Calculated properties

PBEsol on r2SCAN geometries predicts that Na interstitial in a-ZnSnO$_{3}$ (q = +1, midgap Fermi level, mean over the most stable site in each supercell) (remark: not checked against measurements; a learned potential made the glass) has a heat of solution relative to bulk Na of -2.76 eV and a solution energy relative to an isolated Na atom of -3.92 eV.